First-principles data

triclinic C₁₀H₂₁NO₇Zn in P1̄, #2 was studied in r²SCAN+rVV10, where its first-neighbor distance r(H–O) equals 0.99 Å, its first-neighbor distance r(H–C) equals 1.09 Å, its first-neighbor distance r(C–O) equals 1.25 Å, its first-neighbor distance r(N–C) equals 1.47 Å and its first-neighbor distance r(Zn–O) equals 1.96 Å.
YMgIr in Pnma was studied in r²SCAN, where its first-neighbor distance r(Mg–Ir) equals 2.72 Å and its first-neighbor distance r(Y–Ir) equals 2.92 Å.